Q: What does LDA give for WHfAg2O6 in C2, No. 5 (remark: doubtful: it includes the strain energy of another functional's geometry)?
A: The formation energy per atom is -2.07 eV per atom.

Q: What does TPSS give for InSc2N3 in P-3m1, No. 164?
A: The computed smallest valence-to-conduction band gap at the same k-point is 2.173 eV.

Task: estimate the PBE result for NbNaO2 in R-3m, No. 166.
Answer: mass per unit volume 5.498 g cm⁻³, mean nearest-neighbour (NN) spacing 2.216 angstrom, a-axis length 2.956 angstrom, unit cell dimension c 17.71 angstrom and shortest interatomic distance involving Nb 2.174 angstrom

Q: What does HSE06 give for MgSc2O4 in R3m, No. 160?
A: The computed Eg is 4.61 eV.

Task: estimate the PBE result for Al3InP4 in Amm2.
Answer: volume per atom 22.1 Å³ per atom

Q: What does PBEsol give for PbCdPSb in R3m, No. 160?
A: The formation energy per atom is 0.21 eV per atom.

Task: estimate the PET-OMat-S (machine-learned potential) result for MgTiGeO5 in Amm2 (+4.5% biaxial strain in the (100) plane).
Answer: volume per atom 12.1 Å³ per atom

Task: estimate the MACE-MPA-0 (machine-learned potential) result for Zr3La4O12 in R-3, No. 148.
Answer: C44 70.80 GPa

Task: estimate the PBE result for Ni3Cu3Sn2 in Amm2 (-3% biaxial strain in the (001) plane).
Answer: density of states N(E) averaged over approximately EF ± 0.2 eV 0.550 states/eV per atom, energy relative to the unstrained structure 15.97 meV atom⁻¹ and mean in-plane normal stress in the tension-positive convention -6.067 GPa

Task: estimate the PBE result for AlAuSe2 in P3m1, No. 156 (remark: doubtful).
Answer: mean Fermi speed 3.306 10⁵ m/s

Task: estimate the r2SCAN result for LiH2OCl in Cmcm, No. 63.
Answer: me* 0.47 m₀

Q: What does PBE+D3(BJ) give for AlGaCO in P3m1, No. 156 (+2.4% axial strain in the [0001] direction)?
A: The computed Eg is 0.00 eV.

Task: estimate the r2SCAN result for ordered Ge0.75Si0.25O2 in C2/m, No. 12 (+2% axial strain in the [001] direction).
Answer: me* 0.31 m₀

Task: estimate the PBEsol result for LuMg2 in P6_3/mmc, No. 194.
Answer: density of states N(E) averaged over approximately EF ± 0.2 eV 0.917 states/eV per atom

Q: What does HSE06@PBE give for SnGe2SiO8 in C2 (-3% biaxial strain in the (100) plane)?
A: The computed smallest valence-to-conduction band gap at the same k-point is 4.720 eV.

Task: estimate the PBE+D3(BJ) result for ZrCl4 in P2/c, No. 13 (under +1.5% shear between [010] and [001]).
Answer: energy relative to the unstrained structure 0.194 meV atom⁻¹ and τ_shear 0.153 GPa